First-principles data

PBEsol predicts that a single Al adatom on Au(111) with both in-plane lattice constants reduced by 3% (remark: not checked against measurements) has an adatom migration barrier for hopping in the most favorable direction of 0.109 eV and an activation barrier for atomic exchange between the adatom and the surface layer of 0.391 eV.